Calculated properties

polar orthorhombic (Pca21) HfO2 with Y on 6.25% of the cation sites and Nb on 6.25% of the cation sites, (001)-oriented film, ε = -2% (biaxial), one Hf28Y2Nb2O64 special quasirandom structure, monodomain, x1 along the long cell axis, x3 along P referenced to fluorite by r2SCAN+rVV10 (remark: not checked against measurements) -> piezoelectric strain coefficient d33,f of a clamped thin film, normal to the film plane -1.96 pm/V
wurtzite AlN containing 33.3 at.% lutetium relative to total cations, (0001) film, biaxial strain ε = 0%, one Al32Lu16N48 quasirandom cell, no domain walls by PBEsol (remark: the same calculation in r2SCAN+rVV10 missed its lab check) -> piezoelectric strain coefficient d33,f of a clamped thin film, normal to the film plane 10.81 pm/V
polar o-HfO2 with 12.5% of the cations replaced by Y and 3.12% of the O sites left vacant as compensation, (111)-oriented film, ε = 0% (biaxial), one Hf28Y4O62 special quasirandom structure, monodomain, x1 along the long cell axis, x3 along P referenced to fluorite by r²SCAN (remark: not checked against measurements) -> piezoelectric strain coefficient d33,f of a clamped thin film, normal to the film plane -0.63 pm/V
polar orthorhombic (Pca21) Hf0.5Zr0.5O2 with Ce on 6.25% of the cation sites, (111) film at +3% biaxial strain, one quasi-random Hf15Zr15Ce2O64 cell, single domain, axis 1 the long one and 3 along the polarization as counted from fluorite by PBEsol (remark: not checked against measurements) -> piezoelectric strain coefficient d33,f of a clamped thin film, normal to the film plane 0.04 pm/V
wurtzite AlN containing 16.7 at.% lutetium relative to total cations, (0001) film, biaxial strain ε = +2%, one Al40Lu8N48 quasirandom cell, no domain walls by r²SCAN (remark: the same calculation in r2SCAN+rVV10 missed its lab check) -> piezoelectric strain coefficient d33,f of a clamped thin film, normal to the film plane 9.10 pm/V
wurtzite GaN containing 8.33 at.% scandium relative to total cations, (0001) film, biaxial strain ε = 0%, one Ga44Sc4N48 quasirandom cell, no domain walls by r²SCAN (remark: the same calculation in r2SCAN+rVV10 missed its lab check) -> piezoelectric strain coefficient d33,f of a clamped thin film, normal to the film plane 2.64 pm/V
wurtzite AlN with Gd on 8.33% of the cation sites, (0001) film at -3% biaxial strain, one quasi-random Al44Gd4N48 cell, single domain by r2SCAN+rVV10 (remark: this method missed its lab check) -> piezoelectric strain coefficient d33,f of a clamped thin film, normal to the film plane 2.58 pm/V
wurtzite Al0.67Sc0.33N containing 8.33 at.% yttrium relative to total cations, (0001) film, biaxial strain ε = +3%, one Al28Sc16Y4N48 quasirandom cell, no domain walls by LDA (remark: the same calculation in r2SCAN+rVV10 missed its lab check; functionals disagree widely) -> piezoelectric strain coefficient d33,f of a clamped thin film, normal to the film plane 42.48 pm/V